Simulation summary

## clean Ru(0001), surface Ru atom (bonded to 9 Ru, and to Xe of the adsorbate; level with the adsorbate-free surface's top heavy atom) beside reacted XeF2 (split into Xe (on Ru) and 2 × F (on Ru)), adsorbed at an areal density of 0.99/nm²
r2SCAN+rVV10 results
remark: other products may be lower
shortest Ru–Ru bond: 2.58 Å
maximum bond distance r_max(Ru–Ru): 2.74 Å
interatomic distance of the Ru-Xe bond (substrate to adsorbate): 2.93 Å